An O atom (bonded to 2 In and 1 Ga at 1.83 to 2.12 Å) in amorphous phase of InGaZnO4 (3 K/ps quench) (quenched, defect-free, sample ID 5) was studied in HSE06 on r²SCAN geometries (remark: such values missed their lab check; a learned potential made the glass), where its ¹⁷O quadrupole coupling C_Q (eQV_zz/h) equals 4.16 MHz.
Within LDA on r²SCAN+rVV10 geometries, a freestanding (011)-oriented ZrO2 thin film 8 cation layers thick, cut from the ferroelectric orthorhombic Pca2_1 phase (c as the polar axis, O exchanged for F on the negative surface and F⁻ adsorbed on the positive surface, 3 of each per 1×2 cell of area 76 Å²) (remark: not checked against measurements; it may have no barrier to the lower form; only metastable) is found to have a ΔE_vac (P+ surface minus P− surface) of 0.37 eV.
gaseous IrI3⁻ (doublet, anion of: iridium triiodide) was studied in ωB97M-V//ωB97X-D3(BJ) (remark: a ground state's spin is unsure), where its ΔE_elec (quartet − doublet) equals 0.08 eV.
Within ωB97X-D3(BJ), gaseous MoHF2⁺ (triplet, cation of: difluorohydridomolybdenum) is found to have a zero-point vibrational energy (ZPVE) of 0.286 eV.
Within r²SCAN + transition-state theory, an O vacancy in amorphous In-Ga oxide (In:Ga = 3:1) (180-atom sample no. 6) (remark: a learned potential made the glass; not checked against measurements; corrected for the glass's own relaxation) is found to have an activation energy E_a for diffusion of the defect with charge +2 between 100 and 400 °C of 1.25 eV and a log10 D_0 (cm²/s), q = +2, 100–400 °C of -0.6.
Pb dopant on the Si lattice site at the Shockley partial with 30° between its line and Burgers vector in Si (silicon) (space group Fd-3m, #227) (Burgers vector 1/6⟨112⟩, line along ⟨110⟩, glide plane (111), core structure: glide set, with its core atoms paired along the line, one defect per 15.4 Å of line) was studied in r²SCAN, where its nearest-neighbor distance of Pb at the dislocation core, charge state 0 equals 2.57 Å, its Löwdin charge on Pb at the dislocation core in charge state 0 equals 0.08 e, its distance r from the core center, most stable site, charge state 0 equals 3.3 Å and its excess Voronoi volume, in the undecorated dislocation core, of the lowest-energy site for defect charge 0 equals 5.3 %.
Within r²SCAN+rVV10, EtSH adsorbed on Ru(0001), with a full layer of H in fcc hollows (molecular adsorbate, areal density 0.99 nm⁻²) is found to have a net Bader charge of the adsorbate of 0.10 e and a work function change upon adsorption of -0.65 eV.
BCl* dissociation to B* and Cl* on the Mo(110) surface was studied in RPBE//rev-vdW-DF2, where its activation energy from the adsorbed reactant equals 0.63 eV.
Within r²SCAN+rVV10, the reaction Al(hfac)3* → Al vacancy + Al(hfac)3(g) at a top Al atom (originally bonded to 2 O and 2 F) on amorphous Al2O3 (7.2 F nm⁻²) (1.11 nm² surface cell) (remark: not checked against measurements; a state may be metastable; crowded by its periodic images; one patch of a glass that a learned potential made; the surface is metastable, as it has a lower form) is found to have a desorption energy (E_des) of the etch product of 1.77 eV.
Within TASK, near-interfacial V_O in an amorphous Al2O3/InGaZnO4 bilayer, both layers amorphous (layer: amorphous InGaZnO4, distance from interface 2: 6.6 Å, bonded atoms: 2 Ga + 1 In + 1 Zn) (remark: one site in one model; shallow levels aren't counted; includes a wider rearrangement of the stack; a lower structure may be missing) is found to have a stable charge state at the a-InGaZnO4 VBM of 2 e and a defect charge state with the Fermi level at the conduction band edge of amorphous InGaZnO4 of 0.00 e.
the gas-phase ligand exchange TaBr5 + SiH2Cl2 → TaBr4Cl + SiH2BrCl was studied in r²SCAN-D4//ωB97X-D3(BJ) (remark: not checked against measurements), where its heat of reaction ΔH at 298 K equals 1.2 kJ/mol.
Within rev-vdW-DF2, 4-atom Rh cluster on α-cristobalite SiO2(101) with 4.9 F per 100 Å² (most stable configuration found, no reaction with the surface) (remark: the same calculation in r2SCAN+rVV10 missed its lab check; rests on an intact structure that is metastable against reacting with the surface; a cluster changed between flat and heaped in this method; the flat form isn't level) is found to have an energy per atom relative to the bulk metal of 3.08 eV, a binding energy per atom relative to free atoms (positive = bound) of 3.03 eV and an E_frag (2 + 2 atoms, fragments adsorbed) of 4.60 eV.
Within r²SCAN ΔSCF on r²SCAN+rVV10 geometries, a C atom (in C8H12Pt; bonded to 3 C) of reacted Pt(MeCp)Me3 (split into C8H12Pt (on Al and Ru), CH3 (on Al and Ru) and H (on Ru)) on bare RuAl(110) (coverage 1.00 per nm²) (remark: not checked against measurements; other products may be lower) is found to have a core-level C 1s binding-energy shift (relative to C bonded to 3 C and Pt in gaseous Pt(MeCp)Me3, after adding the adsorbate-free surface's work function) of -1.87 eV, an initial-state part of the C 1s shift (relative to C bonded to 3 C and Pt in gaseous Pt(MeCp)Me3, after adding the adsorbate-free surface's work function) of 0.35 eV and a final-state (screening) part of the C 1s shift (relative to C bonded to 3 C and Pt in gaseous Pt(MeCp)Me3, after adding the adsorbate-free surface's work function) of -2.22 eV.
an isolated HfO2(110) slab of 5 cation layers cleaved from the bulk polar orthorhombic Pmn21 phase (indexing cell 3.4 Å × 5.1 Å × 3.8 Å, HF uptake of 1 per 47 Å² per side) was studied in r²SCAN+rVV10 (remark: not checked against measurements), where its E_surf (mean of both faces, relative to the crystal and free HF at 0 K) equals 0.9 J m⁻², its energy with respect to the bulk monoclinic (P21/c) phase and isolated HF at 0 K equals 360.5 meV per cation, its bulk energy difference ΔE, parent phase minus monoclinic (P21/c) phase equals 109.9 meV per cation and its adsorption energy per HF relative to the bare film (negative if favorable) equals -2.325 eV.
Within r²SCAN, N on O's site in amorphous In-Ga-Zn oxide (In:Ga:Zn = 1:1:4) (at an O site originally bonded to Zn at 1.91 Å, Zn at 1.95 Å, Zn at 1.96 Å, In at 2.18 Å) (remark: a learned potential made the glass; not checked against measurements, and a related check on crystals missed; a single hole may be bound too weakly; one site in one model; in a larger cell the conduction band may take its electrons) is found to have an effective electron–electron correlation energy U of 0.79 eV.
Within r²SCAN+rVV10, the reaction SiH2Cl2(g) → SiHCl2* + H* (dissociative adsorption; SiHCl2 goes to the C atom and H to the Si atom) at an atom of a step's edge and a top atom bonded to it (bare Si and bare C) on 4H-SiC(000-1) with bilayer-height steps and H termination away from the reaction site (2.62 nm² surface cell) is found to have a zero-point energy correction to the adsorption energy before reaction of 0.02 eV and a ZPE(product) − ZPE(separated reactants) of 0.07 eV.
Within rev-vdW-DF2, Co(CH2CHCH2)(CO)3 adsorbed on Al/Co-terminated CoAl(110) precovered with 6.3 CH3 per nm² (1.6 nm² cell) (remark: this method missed its lab check on clean surfaces; the program warned about an electronic state) is found to have an adsorption energy, with more negative values meaning stronger binding of -0.43 eV.
Within r²SCAN, Sb-doped InGaZnO4 (R3m, 6.25% of Ga sites, 7.7×10²⁰ cm⁻³) (Ga and Zn ordered into distinct layers, neutral dopants in a periodic supercell, r2SCAN lattice constants of the pristine crystal) (remark: not checked against measurements) is found to have a mean normal strain (ε_xx + ε_yy + ε_zz)/3 on freeing the cell of 0.357 %, a lattice strain parallel to c on releasing the cell constraint of 0.304 %, a relative change in lattice parameter perpendicular to c at zero stress of 0.384 %, a linear lattice strain per unit dopant concentration of 4.66 Å^3 and a theoretical change in E_g due only to the lattice strain from the dopants of -0.040 eV.
The initial uptake of tetrakis(dimethylamido)hafnium after the inhibitor bis(dimethylamino)dimethylsilane (100 Pa; a layer with a one-molecule gap in each cell wherever it stays) on bare W(110) vs. a-HfO2 (6.7 OH/nm²) (precursor pressure at the surface 10 Pa) was studied in transition-state theory on optB88-vdW//r²SCAN+rVV10 (no better than guessing on published processes) (remark: r2SCAN+rVV10 missed its lab check on sticking probabilities; first steps on ideal surfaces, not a film's selectivity; one patch of a glass that a learned potential made; this approach missed its lab check on selectivity; uptake on HfO2 may be too high; uptake on W(110) may be too high), where its log10 of the relative uptake rate on W(110) versus HfO2 at 150 °C equals 0.0, its log10 of the relative uptake rate on W(110) versus HfO2 at 250 °C equals 0.0 and its log10 of the relative uptake rate on W(110) versus HfO2 at 350 °C equals 0.0.
Within rev-vdW-DF2, H2O on the Mo/Si-terminated (110) surface of tetragonal MoSi2 (remark: this method missed its lab check on binding energies) is found to have a ΔG_ads (harmonic approximation, 200 °C, 10 Pa) of 0.36 eV, a ΔG_ads (harmonic approximation, 300 °C, 10 Pa) of 0.57 eV and a ΔG_ads (harmonic approximation, 400 °C, 10 Pa) of 0.78 eV.
An O atom (bonded to 1 Ga and 2 Zn; 3.96 Å from the defect) at interstitial H (charge +1; as a hydroxyl; nearest metals Ga at 2.2 Å, Zn at 2.4 Å, Zn at 2.5 Å, Zn at 2.6 Å and Ga at 2.7 Å) in amorphous Ga-Zn oxide (Ga:Zn = 1:1) was studied in HSE06 on r²SCAN geometries (remark: such values missed their lab check; a learned potential made the glass), where its ¹⁷O quadrupole coupling C_Q (eQV_zz/h) equals 4.49 MHz.
adsorbed CHOH on Sc–Si-terminated ScSi(010) (lattice constants ordered c < a < b) was studied in rev-vdW-DF2, where its shortest interfacial C–Si bond, adsorbate C to surface Si equals 2.15 Å, its shortest interfacial C–Sc bond, adsorbate C to surface Sc equals 2.30 Å, its shortest interfacial O–Sc bond, adsorbate O to surface Sc equals 2.17 Å, its C-H bond length of the adsorbed species equals 1.10 Å, its C-O bond length of the adsorbed species equals 1.52 Å and its O-H bond length of the adsorbed species equals 0.99 Å.
WPt2 (space group Immm) (r2SCAN structure, axes a < b < c) was studied in LAK + Boltzmann transport with a constant mean free path (remark: the same calculation in r2SCAN missed its lab check; so anisotropic that a polycrystal's value can lie far from the mean), where its weak-field ordinary Hall coefficient at 295 K with the magnetic field along the a axis equals 2.37 ×10⁻¹⁰ m³/C, its ordinary Hall coefficient for B ∥ b and ω_cτ ≪ 1 at 295 K (R_H < 0 for electrons) equals -0.090 ×10⁻¹⁰ m³/C, its low-field ordinary R_H (295 K, H ∥ c) equals 1.49 ×10⁻¹⁰ m³/C and its direction-averaged initial slope dρ_H/dB of the ordinary Hall resistivity at 295 K (negative if electron-like) equals 1.26 ×10⁻¹⁰ m³/C.
Within ωB97M-V/SMD//B3LYP-D4, the Si–N bond-breaking reaction between HF2⁻ and a cluster mimicking silicon nitride (Si(NHSiH3)2(OH)-NHSiH3) under aqueous conditions (3 extra explicit H2O, [etchant] = 1 M, associative alternative to the lowest pathway found) (remark: this method missed its lab check; ωB97M-V's Si-N barriers are far below those from measured etch rates) is found to have an effective activation Gibbs energy at 25 °C (maximum rise above the lowest preceding minimum, reactants included) of 64.2 kJ/mol.